formula	space group	case	functional	remark	result
TiMn2Fe5	I4/mmm	at 2.5 gigapascals	PBEsol	doubtful	net moment 0.54 μB per atom
Mg2NaAlTe4	I-42m	-	vdW-DF3-opt2	-	volume 33.9 Å³ per atom
Ru2CoNiAl4	P4/mmm	100% unlike-species pairs, P4/mmm ordering	HSE06	-	theoretical band gap 0.00 eV
ScIrSi3	I4mm	-	r2SCAN	-	volume 16.2 Å³ per atom
Ga2Al4N3As3	P3m1	+1.6% [1-100] uniaxial strain, lateral dimensions fixed	PET-OMAD-S (machine-learned potential)	-	energy relative to the unstrained cell 1.664 meV/atom; uniaxial stress, positive in tension 2.026 GPa
CaSbO3	R-3	-	r2SCAN	-	mean electron mass 0.49 electron masses
CuTa2Sb3	P-4m2	-	r2SCAN	-	volume 19.7 Å³ per atom
Co5Pd4Ni	P3m1	+2% uniaxial strain along [1-100]	PBEsol	-	largest spin moment on one atom 1.921 μB; uniaxial stress, positive in tension 4.793 GPa